DFT results

MoAs2 (space group C2/m, monoclinic), C2 before optimization by PET-OMAD-S (machine-learned potential) → E_f -0.3 eV atom⁻¹
Mg3BN3 (space group P6_3/mmc, hexagonal), +1.5% (0001) biaxial strain by MS1 → strain energy 3.349 meV atom⁻¹, average in-plane normal stress (+ tensile, − compressive) 3.146 GPa
Sc2CuAgS4 (space group I-42m, tetragonal) by r²SCAN → lowest ω_opt(Γ) (< 0 if imaginary) 34.22 1/cm
V2MgO6 (space group C2/m, monoclinic), +1.6% biaxial strain parallel to (001), zero out-of-plane strain by optB86b-vdW (remark: doubtful: this method may have relaxed the cell to another structure than the given one) → calculated Eg (direct) 2.713 eV
Ge2SnTeS3 (space group Cm, monoclinic) by PBEsol → longitudinal wave velocity of the polycrystalline aggregate 3.203 km/s, shear sound speed (polycrystalline) 1.603 km/s, elastic Debye temperature θD 186.0 K
CGeSi6 (space group R3m) by LAK → electronic density of states near the Fermi level (within about 0.2 eV) 0.020 states/eV per atom
AlGa2BN4 (space group P-42m, tetragonal) by r²SCAN → bulk modulus 234 GPa
PdIr2Si2 (space group P4/mbm, tetragonal) by GAM → calculated band-gap energy 0.0 eV
In2CuPSe2 (space group I-4m2, tetragonal), at p = 8 GPa by HSE06 → volume per atom 23 Å^3/atom
V6PdSi (space group Pm-3) by PBEsol → bulk modulus 213 GPa
CoHfP (space group P-62m, hexagonal) by PBEsol → electronic density of states near the Fermi level (within about 0.2 eV) 0.585 states/eV per atom, Hill-averaged shear modulus GH 105.0 GPa, modulus of elasticity (Hill average) 271.5 GPa, single-crystal elastic constant C11 335.8 GPa, single-crystal elastic constant C12 153.1 GPa, single-crystal elastic constant C13 156.7 GPa
HfZr3Pt8 (space group Immm) by HSE06 → calculated band-gap energy 0.0 eV